First-principles data

According to r²SCAN, Ga2O3 [R-3c] (corundum-type structure, in shear on (0001) along [1-100], other stresses relaxed) has a length of the most stretched Ga–O bond at 0% shear strain of 2.076 Å, a length of the most stretched Ga–O bond at 1.4% shear strain of 2.094 Å, a length of the most stretched Ga–O bond at 3.5% shear strain of 2.123 Å, a length of the most stretched Ga–O bond at 7% shear strain of 2.179 Å, a length of the most stretched Ga–O bond at 10.5% shear strain of 2.247 Å and a length of the most stretched Ga–O bond at 14% shear strain of 2.333 Å.

At the r²SCAN level, a Zn atom (neighbours O at 1.96, 2.00 and 2.14 Å; H at 1.63 Å; nearest metal Ga at 2.86 Å; 1.63 Å from the defect) at an O vacancy holding one H (charge +1; as H on metal; the missing O was bonded to 2 Ga and 2 Zn; nearest metals Zn at 1.9 Å, Ga at 1.9 Å, Zn at 2.4 Å, Ga at 2.4 Å and Zn at 3.4 Å) in amorphous Ga-Zn-O with Ga:Zn = 2:1 (remark: not checked against measurements; a learned potential made the glass; without the cell's charged background, about 0.2 eV higher per unit of positive charge; with the core hole its sign may differ) shows an initial-state Zn 1s core-level binding energy shift relative to the Zn average in the defect-free film of 0.84 eV and an initial-state Zn 1s core-level shift (CLS) from the same atom's binding energy in the pristine structure of 0.48 eV.

According to RPBE ΔSCF on r2SCAN+rVV10 geometries, a C atom (bonded to 2 C and S, and to Co of the surface) of intact adsorbed PhSH on bare Co(0001) slab (surface concentration Γ = 1.19 nm⁻²) (remark: not checked against measurements; at best metastable, as a reacted form is lower) has a core-level C 1s binding-energy shift (relative to C bonded to 2 C and S in gaseous PhSH, after adding the adsorbate-free surface's work function) of -1.40 eV.

According to PBEsol ΔSCF on r2SCAN geometries, the F_C-Si_C associate in 4H-silicon carbide [P6₃mc, no. 186] (4H polytype, charge +3, on the C site with 4 Si at 1.89 Å, atom: C with 4 Si at 1.81 to 1.92 Å, 3.1 Å from the defect) (remark: such values missed their lab check) has a C 1s binding energy shift with respect to the corresponding site in the pristine bulk of 1.42 eV and a C 1s binding energy minus its site-averaged value in the defect-free lattice of 1.40 eV.

According to optB88-vdW//rev-vdW-DF2, CH₃N(CH₃)CH₂CHCH₂ adsorbed on Al/Cu-terminated θ-CuAl₂(101) (remark: the same calculation in rev-vdW-DF2 missed its lab check) has an adsorption energy (negative values indicate binding) of -1.50 eV and a ΔE_form with CH₄, NH₃ and H₂ gases as the energy reference of 3.80 eV.

At the PBEsol on HSE06 geometries level, the Mn_Ge defect in germanium (Ge) (q = -1, S = 2, approximately Cs symmetry, experimental lattice) shows a sum of Ge atomic spin populations of 0.07 electrons and a sum of Mn atomic spin populations of 3.93 electrons.

At the rev-vdW-DF2 level, the transition state for diffusion of S into the stepped Mo(321) surface (areal density 1.8 S nm⁻², hop between the lowest-energy on-surface site and the lowest-energy site 2.15–4.3 Å beneath the surface) (remark: the saddle leads to a state with a displaced host atom) shows a S height above the topmost atoms of the clean surface of -1.98 Å, a S–Mo nearest-neighbour distance of 2.24 Å and a q_Bader(S) of -1.04 e.

At the r²SCAN level, an In atom (bonded to 4 O; 3.79 Å from the defect) at interstitial H (charge +1; as a hydroxyl; nearest metals In at 2.4 Å, In at 2.6 Å, In at 2.7 Å, In at 2.8 Å and In at 3.1 Å) in amorphous In-Ga-Zn oxide (In:Ga:Zn = 10:1:1) (remark: not checked against measurements; a learned potential made the glass; without the cell's charged background, about 0.2 eV higher per unit of positive charge; with the core hole its sign may differ) shows an initial-state In 1s core-level binding energy shift relative to the In average in the defect-free film of 0.50 eV and an initial-state In 1s core-level shift (CLS) from the same atom's binding energy in the pristine structure of 0.08 eV.

According to PBEsol ΔSCF on r2SCAN+rVV10 geometries, an N atom (in C8H24N4Ta; bonded to 2 C and Ta, and to Hf of the surface) of the adsorbed product of the step O-H* + Ta(NMe2)5 → O-Ta(NMe2)4* + HNMe2 on OH-terminated m-HfO₂(1̄11) (terminal OH: 2.3 nm⁻², bridging OH: 2.3 nm⁻²) (surface concentration Γ = 0.76 nm⁻²) (remark: its lab check passed, but had no case like this; the product may have lower forms) has a N 1s binding energy (referenced to the vacuum level of the adsorbate-free surface, calibrated to one measured line) of 402.93 eV.

According to transition-state theory with Eckart tunneling on ωB97M-V//ωB97X-D3(BJ), the metathesis reaction MoF₅ + SiH₂I₂ → MoF₄I + SiH₂FI in the gas phase (remark: not checked against measurements) has a common logarithm of the limiting high-pressure reaction probability per collision at 100 °C of -7.9, a common logarithm of the limiting high-pressure reaction probability per collision at 200 °C of -7.5, a common logarithm of the limiting high-pressure reaction probability per collision at 300 °C of -7.2 and a common logarithm of the limiting high-pressure reaction probability per collision at 400 °C of -7.0.

According to r2SCAN ΔSCF on r2SCAN+rVV10 geometries, a C atom (in C4H12NO3Si; bonded to 3 H and C; one of 3 alike) of the adsorbed product of the step O-SiH2(NHtBu)* + O3 → O-SiH(NHtBu)(OOOH)* (earlier: SiH2(NHtBu)2 binds at O-H and loses NHtBu as tBuNH2) on α-cristobalite SiO2(101) with 4.9 single silanols per nm² (coverage 0.61 per nm²) (remark: not checked against measurements; the product may have lower forms) has a core-level C 1s binding-energy shift (relative to C bonded to 3 H and C in gaseous SiH2(NHtBu)2) of 0.08 eV, an initial-state part of the C 1s shift (relative to C bonded to 3 H and C in gaseous SiH2(NHtBu)2) of 0.52 eV and a final-state (screening) part of the C 1s shift (relative to C bonded to 3 H and C in gaseous SiH2(NHtBu)2) of -0.44 eV.

According to transition-state theory on r2SCAN+rVV10 with PBEsol's prefactor, Hf/Ru(0001) (single adatom, B step, triangular microfacet) (remark: this method missed its lab check on barriers; the program warned about an electronic state; the slab's magnetism may be an artefact) has a jump rate per path over the step edge to the lower terrace at 25 °C of 7.8e-07 s⁻¹, a jump rate per path over the step edge to the lower terrace at 100 °C of 0.0038 s⁻¹, a jump rate per path over the step edge to the lower terrace at 250 °C of 62 s⁻¹ and a jump rate per path over the step edge to the lower terrace at 400 °C of 13000 s⁻¹.